Calculated properties

When N on O's site next to Zn on In's site in bixbyite In2O3 (Ia-3) (charge +2, spin 1, on the In site with 6 O at a mean 2.19 Å, about C1 symmetry, nucleus: In with 5 O at 2.10 to 2.17 Å, 3.35 Å from the atom with the most spin) is calculated with r2SCAN on HSE06 geometries, the quadrupole coupling eQVzz/h of ¹¹⁵In is 212 MHz and the net spin on the atom (in its Voronoi cell) is 0.009 electrons.